K3MnCrO8 (space group R3m), Pr on K's site, site 3a at 0 0 0, in equilibrium with the phases into which the crystal would decompose | r²SCAN with HSE06 band edges (remark: further charges may be stable) | energy of defect formation with the Fermi level at the gap centre -0.87 eV
Ca2O4Ti (space group No. 62), Nb-for-Ti substitution (Nb(Ti)), in the growth environment that most promotes this defect | r²SCAN with HSE06 band edges | energy of defect formation with the Fermi level at the gap centre -0.54 eV
Y3Ga5O12 (space group Ia-3d), Mg on Ga's site, site 16a at 0 0 0, in the growth that favours it most | r²SCAN with HSE06 band edges (remark: further charges may be stable) | energy of defect formation with the Fermi level at the gap centre 0.12 eV
Hf3TiO8 (space group P-1), Nb on Ti's site, in the growth that favours it most | r²SCAN with HSE06 band edges (remark: further charges may be stable) | energy of defect formation with the Fermi level at the gap centre -1.22 eV
Sr4CaO5 (space group I4/m), interstitial Ca, in the growth that favours it most | r²SCAN with HSE06 band edges (remark: further charges may be stable) | energy of defect formation with the Fermi level at the gap centre 2.13 eV
Ge3O8Si (space group No. 154), Al-for-Ge substitution (Al(Ge)), at (x, y, z) = (0.27, 0, 2/3), Wyck. 3a, in the growth environment where this defect forms most readily | r²SCAN with HSE06 band edges (remark: further charges may be stable) | energy of defect formation with the Fermi level at the gap centre 1.15 eV
double perovskite Ba2MoO6Zn, Nb-for-Mo substitution (Nb(Mo)), in the growth environment that most promotes this defect | r²SCAN with HSE06 band edges | energy of defect formation with the Fermi level at the gap centre 0.31 eV
Ge3Mg2O8 (space group No. 12), Al-for-Ge substitution (Al(Ge)), Wyckoff position 2a at (0, 0, 0), chemical potentials most favourable to the defect | r²SCAN with HSE06 band edges (remark: further charges may be stable) | energy of defect formation with the Fermi level at the gap centre 0.58 eV
chalcopyrite silver aluminum selenide, Mn-for-Al substitution (Mn(Al)), in the growth environment that most promotes this defect | r²SCAN with HSE06 band edges (remark: further charges may be stable) | energy of defect formation with the Fermi level at the gap centre 0.20 eV
monoclinic HfO2 (space group P21/c), Au on Hf's site, in the growth that favours it most | r²SCAN with HSE06 band edges | energy of defect formation with the Fermi level at the gap centre 2.39 eV
AlVO4 (space group P-1), V on Al's site, site 2i at 0.25 0.8 0.09, in the growth that favours it most | r²SCAN with HSE06 band edges | energy of defect formation with the Fermi level at the gap centre -0.08 eV
GaNbO6Sr2 (space group No. 87), antisite Ga on the Nb sublattice (Ga(Nb)), in the growth environment that most promotes this defect | r²SCAN with HSE06 band edges | energy of defect formation with the Fermi level at the gap centre -0.06 eV
Ge3O8Sr2 (space group No. 12), Sb-for-Ge substitution (Sb(Ge)), 4h site at (0, 0.26, 0.5), under the most favorable growth conditions for the defect | r²SCAN with HSE06 band edges | energy of defect formation with the Fermi level at the gap centre -0.37 eV
BaNiO2 (space group No. 63), Pr-for-Ba substitution (Pr(Ba)), in the growth environment that most promotes this defect | r²SCAN with HSE06 band edges (remark: further charges may be stable) | energy of defect formation with the Fermi level at the gap centre 1.15 eV
SrAl2S4 (strontium thioaluminate) (space group No. 70), Mn-for-Al substitution (Mn(Al)), 32h site at (0.08, 0.3, 0.25), under the most favorable growth conditions for the defect | r²SCAN with HSE06 band edges (remark: further charges may be stable) | energy of defect formation with the Fermi level at the gap centre 0.07 eV
BaO2Se2SrZn2 (space group No. 156), F-for-O substitution (F(O)), defect on 1c at 2/3, 1/3, 0.45, in the growth limit where it forms most readily | r²SCAN with HSE06 band edges (remark: further charges may be stable) | energy of defect formation with the Fermi level at the gap centre 0.08 eV
Y2WO6 (space group P212121), W on Y's site, site 4a at 0.02 0.1 0.47, in the growth that favours it most | r²SCAN with HSE06 band edges | energy of defect formation with the Fermi level at the gap centre -1.48 eV
Ag2BaF2SrTe2 (space group No. 99), K-for-Ba substitution (K(Ba)), in the growth environment that most promotes this defect | r²SCAN with HSE06 band edges | energy of defect formation with the Fermi level at the gap centre -0.37 eV
Mg3ZnO4 (space group Cmmm), Zn on Mg's site, site 2a at 0 0 0, in the growth that favours it most | r²SCAN with HSE06 band edges | energy of defect formation with the Fermi level at the gap centre 0.17 eV
zinc-blende InAs (space group F-43m), Mn on In's site, in the growth that favours it most | r²SCAN+rVV10 with HSE06 band edges | energy of defect formation with the Fermi level at the gap centre 0.99 eV
Ag2AsO6V (space group No. 2), Mo-for-vanadium substitution (Mo(V)), in the growth environment that most promotes this defect | r²SCAN with HSE06 band edges (remark: further charges may be stable) | energy of defect formation with the Fermi level at the gap centre 0.21 eV
ceria (CeO2) (space group Fm-3m), Zr on Ce's site, in the growth that favours it most | r²SCAN with HSE06 band edges | energy of defect formation with the Fermi level at the gap centre 0.61 eV